DFT results

[r2SCAN] trigonal Cu2FeO2F (space group P-3m1, trigonal): net magnetic moment = 0.82 μB/atom